Simulation summary

Q: What does r2SCAN give for an In atom (bonded to 5 O; 3.21 Å from the defect) at interstitial H (charge -1; as H on metal; nearest metals Zn at 1.5 Å, Ga at 2.1 Å, In at 2.6 Å, In at 3.2 Å and Ga at 3.5 Å) in amorphous indium gallium zinc oxide with an atomic ratio of In:Ga:Zn = 2:1:1 (remark: not checked against measurements; a learned potential made the glass; usually not the lowest form at this charge; without the cell's charged background, about 0.2 eV higher per unit of positive charge; with the core hole its sign may differ)?
A: The initial-state In 1s binding energy relative to the average for indium in the defect-free film is 0.02 eV and the change in the atom's initial-state In 1s binding energy on introducing the defect is -0.12 eV.

Q: What does HSE06 give for a C dangling bond (backed by three Si) near the interface of SiO2 on the polar faces of 4H-SiC (0.8 Å into the 4H-SiC from interface 2, the C face, (000-1), of 4H-SiC against SiO2, total charge -1, reaction: C-H + H in a bond of the channel → bare C + H2) (remark: one path at one site in one model; this method missed its lab check)?
A: The energy of the initial state relative to the neutral dangling bond alone, H2 in the gas and an electron at the conduction edge of 4H-SiC is -0.87 eV, the energy of the transition state relative to the neutral dangling bond alone, H2 in the gas and an electron at the conduction edge of 4H-SiC is 0.28 eV and the energy of the final state relative to the neutral dangling bond alone, H2 in the gas and an electron at the conduction edge of 4H-SiC is -0.63 eV.

Task: estimate the r2SCAN+rVV10 result for the band of the rock of CH3 bonded to Si (the 3rd highest in wavenumber of 3 such; 2 modes per cell) at the reacting site after the step N-H* + SiMe3(NMe2) → N-SiMe3* + HNMe2 on dimerized Si(100)-(2×1) slab with one Si–NH₂ and one Si–H bond per dimer (all Si–NH₂ on the same side of the row) (1.2 nm² cell) (remark: the product may have lower forms).
Answer: weight of the assigned motion in the band 60 %

Q: What does r2SCAN-D4//ωB97X-D3(BJ) give for the gas-phase dissociative ionization e⁻ + InMe2(SiH3) → InMe(SiH3)⁺ + CH3 + 2 e⁻ (remark: not checked against measurements)?
A: The thermochemical threshold at 0 K is 8.39 eV.

Q: What does optB88-vdW//rev-vdW-DF2 give for SiCl₂N(CH₃)₂* → N(CH₃)₂* + SiCl₂* on Si-terminated Mo₃Si(110) (remark: not checked against measurements)?
A: The reaction energy relative to isolated adsorbed species, without coadsorbate interactions is 0.39 eV.

Q: What does PBEsol give for cluster of 5 Al atoms on Ti(0001) (lowest flat-lying form) (remark: the program warned about an electronic state; the slab's magnetism may be an artefact)?
A: The smallest Al-Al separation within the cluster is 2.66 Å, the shortest bond length to surface Ti is 2.58 Å, the cluster net spin magnetic moment from Hirshfeld analysis is 0.0 Bohr magnetons and the E_adh, frozen free-cluster reference (positive = bound) is 13.45 eV.

Q: What does CCSD(T)//ωB97X-D3(BJ) give for gaseous TiFCl3 (name: trichlorofluorotitanium)?
A: The ionization energy without geometry relaxation is 11.95 eV.

Task: estimate the r2SCAN+rVV10 result for cluster of 2 Sn atoms on Cu(111) (lowest flat-lying form).
Answer: smallest Sn-Sn separation within the cluster 2.93 Å, shortest bond length to surface Cu 2.56 Å, Bader charge transfer from the cluster to the support (positive when the cluster loses electrons) 0.49 e, cluster net spin magnetic moment from Hirshfeld analysis 0.0 Bohr magnetons and E_adh, frozen free-cluster reference (positive = bound) 5.12 eV